compound & case & functional & remark & (+2/+1) charge transition level above the a-InGa$_3$Zn$_2$O$_8$ VBM [eV] & energy from the +2/+1 transition level up to the amorphous InGa$_3$Zn$_2$O$_8$ CBM [eV] & (+2/+1) charge transition level above the a-Al$_2$O$_3$ VBM [eV] & energy from the +2/+1 transition level up to the amorphous Al$_2$O$_3$ CBM [eV] & (+1/0) charge transition level above the a-InGa$_3$Zn$_2$O$_8$ VBM [eV] & energy from the +1/0 transition level up to the amorphous InGa$_3$Zn$_2$O$_8$ CBM [eV] \\
\hline
O interstitial near the amorphous Al$_2$O$_3$/amorphous InGa$_3$Zn$_2$O$_8$ interface & 4.4 Å past interface 1 into the amorphous InGa$_3$Zn$_2$O$_8$, for q = +2 bound to 1 In + 2 O, for q = -2 bound to 1 Ga + 1 In + 1 Zn & HSE06 & one site in one model; its depth differs with its charge; this method missed its lab check & 1.10 & 1.77 & 0.86 & 4.58 & 1.22 & 1.64 \\